Simulation summary

Q: What does DFT (LDA) give for a (110) slab of monoclinic barium metaniobate [C2/m] (10.8 Å film) (remark: doubtful: it includes the strain energy of another functional's geometry)?
A: The surface energy σ is 0.73 J/m^2.

Task: estimate the DFT-HSE06 result for the point defect Br_{Te} in monoclinic La3RuTe [C2/m] (1 in 6) (remark: doubtful: the cells may differ in a second way, such as a distortion that only some of them made, so their differences needn't come from the stated change).
Answer: average DOS within approximately ±0.4 eV of the Fermi level 0.548 states/eV per atom

Task: estimate the DFT-PBEsol result for Co substituting for B in CuBS2 [I-42d] (1 in 10).
Answer: total spin moment m_s of the cell 2 Bohr magnetons and maximum local spin moment 1.451 Bohr magnetons

Q: What does DFT-PBEsol give for rhombohedral CdZn2S3 [R3m]?
A: The computed widest DOS gap near the Fermi level E_F is 1.469 eV and the computed E_gap (HOMO-LUMO) is 1.469 eV.

Task: estimate the MACE-MPA-0 (machine-learned potential) result for orthorhombic BaCuPd2O4 [Ama2].
Answer: volume per atom 13.4 A^3/atom

Q: What does DFT-r2SCAN give for a (11-20) slab of rhombohedral MgLaPd4In2 [R-3m] (4.5 Å film)?
A: The average nearest-neighbour interatomic distance is 2.675 angstrom, the film thickness measured between the outermost atomic centers is 3.059 angstrom and the shortest nearest-neighbor distance is 2.576 angstrom.

Task: estimate the vdW-DF2 result for a (110) slab of tetragonal ordered Mg0.8Zn0.2Cu [P4/mmm] (8.7 Å film).
Answer: average DOS within approximately ±0.2 eV of the Fermi level 0.369 states/eV per atom

Task: estimate the SOGGA result for a neutral Mg-on-Ba antisite in Ba2MgGa4Al3 [P-4m2] (30-atom cell, from the pure elements) (remark: doubtful: it includes the strain energy of another functional's geometry).
Answer: defect formation energy 2.57 eV

Q: What does DD-RSH-CAM give for the point defect Zr_{Nb} in monoclinic TlNbOF4 [C2] (1 in 4) (remark: doubtful: the run may have ended in a false, metastable or unconverged electronic or spin state)?
A: The computed widest DOS gap near the Fermi level E_F is 4.137 eV, the computed E_gap (HOMO-LUMO) is 0.000 eV, the total spin moment m_s of the cell is 0.000 Bohr magnetons and the maximum local spin moment is 0.101 Bohr magnetons.

Q: What does DFT-r2SCAN give for a neutral O vacancy (site 1 of 8) in Ta2NbSbO10 [Cm] (28-atom cell, from the pure elements) (remark: doubtful: it includes the strain energy of another functional's geometry)?
A: The defect formation energy is 2.37 eV.

Task: estimate the DFT-HSE06 result for the point defect Sb_{Sn} in monoclinic SnSi2Ge3 [Cc] (1 in 6).
Answer: computed widest DOS gap near the Fermi level E_F 0.813 eV and computed E_gap (HOMO-LUMO) 0.000 eV

Q: What does BLYP give for a (110) slab of tetragonal RhCo [I41/amd] (10.2 Å film)?
A: The average DOS within approximately ±0.2 eV of the Fermi level is 1.753 states/eV per atom, the spin polarisation in the vicinity of the Fermi level is -12.32 % and the maximum local spin moment is 1.893 Bohr magnetons.

Task: estimate the HSE12 result for hexagonal VSn2 [P6222].
Answer: average DOS within approximately ±0.2 eV of the Fermi level 0.310 states/eV per atom, spin polarisation in the vicinity of the Fermi level -31.71 % and maximum local spin moment 2.009 Bohr magnetons

Task: estimate the DFT-r2SCAN result for orthorhombic Sc2Ti6As3P [Amm2].
Answer: volume per atom 16.6 A^3/atom

Q: What does HISS+SOC give for a film, in (110) orientation, of TaAu2Cu (about 8 Å thick, with Pd for the outermost Au) (remark: doubtful)?
A: The average DOS within approximately ±0.2 eV of the Fermi level is 0.472 states/eV per atom.

Q: What does DFT-r2SCAN give for tetragonal Hf2AuSi2 [P4/mbm]?
A: The R(589 nm) is 50.30 %, the real part of the complex refractive index at 589 nm is 3.791, the absorption index k at 589 nm is 2.749, the real part of the complex refractive index at 193 nm is 1.935 and the absorption index k at 193 nm is 2.428.